DFT results

V$_{2}$CrRu (space group Fm$\bar{3}$m, #225) by r2SCAN -> unscreened free-electron (Drude) plasma energy 4.34 eV, lowest plasmon energy ħω_pl 10.55 eV, total solar absorptance of an opaque surface 38 %, VLT (10 nm film) 10 %, average imaginary part of the interband relative permittivity (800–2500 nm) 45
HfRhSi (space group Pnma, #62) by r2SCAN -> unscreened free-electron (Drude) plasma energy 2.96 eV, smallest eigenvalue of the unscreened plasma frequency tensor 2.58 eV, lowest plasmon energy ħω_pl 20.67 eV, total solar absorptance of an opaque surface 49 %, VLT (10 nm film) 24 %, hyperbolic window width 0.00 eV
ScZn$_{2}$Sn$_{2}$ (space group Cmcm, #63) by r2SCAN -> unscreened free-electron (Drude) plasma energy 4.69 eV, smallest eigenvalue of the unscreened plasma frequency tensor 3.60 eV, lowest plasmon energy ħω_pl 13.81 eV, plasmonic figure of merit −ε′/ε″ at 633 nm 0.07, total solar absorptance of an opaque surface 33 %, VLT (10 nm film) 13 %
SrPt2GaSi (space group P4/nmm) by r2SCAN -> unscreened free-electron (Drude) plasma energy 4.32 eV, smallest eigenvalue of the unscreened plasma frequency tensor 3.13 eV, lowest plasmon energy ħω_pl 12.73 eV, plasmonic figure of merit −ε′/ε″ at 633 nm 0.69, total solar absorptance of an opaque surface 34 %, VLT (10 nm film) 32 %
Sr$_{2}$Pd$_{2}$Cu$_{15}$ (space group R$\bar{3}$m, #166) by r2SCAN -> unscreened free-electron (Drude) plasma energy 4.95 eV, smallest eigenvalue of the unscreened plasma frequency tensor 4.62 eV, lowest plasmon energy ħω_pl 7.70 eV, plasmonic figure of merit −ε′/ε″ at 633 nm 0.62, total solar absorptance of an opaque surface 31 %, VLT (10 nm film) 32 %
Ni$_{6}$In$_{2}$C (space group Fm$\bar{3}$m, #225) by r2SCAN -> unscreened free-electron (Drude) plasma energy 4.09 eV, lowest plasmon energy ħω_pl 14.59 eV, plasmonic figure of merit −ε′/ε″ at 633 nm 0.20, total solar absorptance of an opaque surface 43 %, VLT (10 nm film) 35 %, average imaginary part of the interband relative permittivity (800–2500 nm) 34
BaPt$_{2}$ (space group P6/mmm, #191) by r2SCAN -> unscreened free-electron (Drude) plasma energy 1.15 eV, lowest plasmon energy ħω_pl 8.37 eV, total solar absorptance of an opaque surface 54 %, VLT (10 nm film) 24 %, hyperbolic window width 0.00 eV, average imaginary part of the interband relative permittivity (800–2500 nm) 8.7
Ta$_{2}$Au (space group I4/mmm, #139) by r2SCAN -> unscreened free-electron (Drude) plasma energy 6.09 eV, smallest eigenvalue of the unscreened plasma frequency tensor 5.25 eV, lowest plasmon energy ħω_pl 15.85 eV, plasmonic figure of merit −ε′/ε″ at 633 nm 0.06, total solar absorptance of an opaque surface 39 %, VLT (10 nm film) 20 %
Y$_{8}$PtGa$_{2}$ (space group C2/m, #12) by r2SCAN -> unscreened free-electron (Drude) plasma energy 1.76 eV, smallest eigenvalue of the unscreened plasma frequency tensor 1.63 eV, lowest plasmon energy ħω_pl 12.60 eV, plasmonic figure of merit −ε′/ε″ at 633 nm 0.14, total solar absorptance of an opaque surface 44 %, VLT (10 nm film) 30 %
Ti3NbRh2 (space group P4/mmm) by r2SCAN -> unscreened free-electron (Drude) plasma energy 4.17 eV, smallest eigenvalue of the unscreened plasma frequency tensor 2.53 eV, lowest plasmon energy ħω_pl 10.70 eV, plasmonic figure of merit −ε′/ε″ at 633 nm 0.07, total solar absorptance of an opaque surface 38 %, VLT (10 nm film) 23 %
ZnGa$_{2}$Al$_{4}$ (space group P2$_{1}$/m, #11) by r2SCAN -> unscreened free-electron (Drude) plasma energy 9.27 eV, smallest eigenvalue of the unscreened plasma frequency tensor 8.73 eV, lowest plasmon energy ħω_pl 14.65 eV, plasmonic figure of merit −ε′/ε″ at 633 nm 2.7, total solar absorptance of an opaque surface 9 %, VLT (10 nm film) 10 %
BaAu$_{2}$InSe$_{4}$ (space group I222, #23) by r2SCAN+rVV10 -> unscreened free-electron (Drude) plasma energy 2.18 eV, smallest eigenvalue of the unscreened plasma frequency tensor 1.90 eV, lowest plasmon energy ħω_pl 13.42 eV, total solar absorptance of an opaque surface 72 %, VLT (10 nm film) 59 %, hyperbolic window width 0.00 eV